crystal & system & method & length of the shortest adsorbate-to-surface O-Sn bond [Å] & largest Co-C bond length change upon adsorption [Å] & largest C-O bond length change upon adsorption [Å] \\
\hline
dicobalt hexacarbonyl tert-butylacetylene adsorbed on bare rutile SnO2(110) & coverage 0.78 per nm², intact & r2SCAN+rVV10 & 2.34 & -0.047 & 0.019 \\